First-principles data

According to r2SCAN+U, Ba4CoOs2O12 (R-3m) has a sizes of spin moments (with spin-orbit coupling, Co) of 2.64 μB, a sizes of spin moments (with spin-orbit coupling, Os) of 0.39 μB and a net spin moment (with spin-orbit coupling) of 1.13 μB per formula unit.

According to DFT-r2SCAN, CrPt9In2 (P4/mmm) has a sizes of spin moments (with spin-orbit coupling, Cr) of 2.99 μB.

According to DFT-r2SCAN, TiFeNiSn (F-43m) has a sizes of spin moments (with spin-orbit coupling, Fe) of 2.06 μB.

According to DFT-r2SCAN, HfAg2 (I4/mmm) has a sizes of spin moments (with spin-orbit coupling, Hf) of 0.19 μB and a net spin moment (with spin-orbit coupling) of 0.34 μB per formula unit.

At the DFT-r2SCAN level, Fr2AmO3 (Cmc2_1) shows a sizes of spin moments (with spin-orbit coupling, Am) of 4.22 μB and a net spin moment (with spin-orbit coupling) of 4.86 μB per formula unit.

According to DFT-r2SCAN, TiNi4Pt (P6/mmm) has a sizes of spin moments (with spin-orbit coupling, Ni) of 0.47 μB.

At the DFT-r2SCAN level, Ca5MnPb3 (P6_3/mcm) shows a sizes of spin moments (with spin-orbit coupling, Mn) of 4.74 μB.

At the DFT-r2SCAN level, CoPtSi (F-43m) shows a sizes of spin moments (with spin-orbit coupling, Co) of 0.94 μB.

According to DFT-r2SCAN, CoPa2S6 (P2_1/c) has a sizes of spin moments (with spin-orbit coupling, Co) of 0.91 μB and a net spin moment (with spin-orbit coupling) of 0.99 μB per formula unit.

According to DFT-r2SCAN, PbCu2(TeO3)2Cl2 (P2_1) has a sizes of spin moments (with spin-orbit coupling, Cu) of 0.64 μB.

According to r2SCAN+U, FrV(SO4)2 (P-3) has a sizes of spin moments (with spin-orbit coupling, V) of 1.58 μB and a net spin moment (with spin-orbit coupling) of 2.00 μB per formula unit.

At the r2SCAN+rVV10 level, RbRhNpSe3 (P2_1/m) shows a sizes of spin moments (with spin-orbit coupling, Rh) of 0.39 μB and a sizes of spin moments (with spin-orbit coupling, Np) of 3.21 μB.

According to r2SCAN+rVV10, GaUBr6 (C2/m) has a sizes of spin moments (with spin-orbit coupling, U) of 1.16 μB.

At the DFT-r2SCAN level, Yb5Sn3 (P6_3/mcm) shows a sizes of spin moments (with spin-orbit coupling, Yb) of 0.18 μB and a net spin moment (with spin-orbit coupling) of 0.62 μB per formula unit.

At the r2SCAN+U level, FrBa2Cr2F11 (I4/mmm) shows a sizes of spin moments (with spin-orbit coupling, Cr) of 2.39 μB.

At the r2SCAN+rVV10 level, NaPuCl5 (C2/c) shows a sizes of spin moments (with spin-orbit coupling, Pu) of 3.68 μB and a net spin moment (with spin-orbit coupling) of 3.85 μB per formula unit.

According to r2SCAN+rVV10, (O2)PbF5 (P-1) has a sizes of spin moments (with spin-orbit coupling, O) of 0.29 μB and a net spin moment (with spin-orbit coupling) of 1.00 μB per formula unit.

According to DFT-r2SCAN, UCm6O12 (R-3) has a sizes of spin moments (with spin-orbit coupling, Cm) of 6.14 μB.

According to DFT-r2SCAN, CuPtO2 (Pmna) has a sizes of spin moments (with spin-orbit coupling, Cu) of 0.58 μB.

According to r2SCAN+U, NiPdIrO6 (P-31c) has a sizes of spin moments (with spin-orbit coupling, Ni) of 1.63 μB, a sizes of spin moments (with spin-orbit coupling, Ir) of 0.91 μB, a sizes of spin moments (with spin-orbit coupling, O) of 0.17 μB and a net spin moment (with spin-orbit coupling) of 0.80 μB per formula unit.

According to DFT-r2SCAN, Gd2YPt2CuIn3 (Amm2) has a sizes of spin moments (with spin-orbit coupling, Gd) of 7.07 μB.

According to r2SCAN+U+rVV10, NiI2F2 (Cmmm) has a sizes of spin moments (with spin-orbit coupling, Ni) of 1.34 μB and a net spin moment (with spin-orbit coupling) of 1.53 μB per formula unit.

According to r2SCAN+U+rVV10, HgMnF2 (R-3m) has a sizes of spin moments (with spin-orbit coupling, Mn) of 4.28 μB and a net spin moment (with spin-orbit coupling) of 5.00 μB per formula unit.

At the DFT-r2SCAN level, Sr2MnPt3Sn4 (P-4m2) shows a sizes of spin moments (with spin-orbit coupling, Mn) of 4.02 μB and a net spin moment (with spin-orbit coupling) of 3.81 μB per formula unit.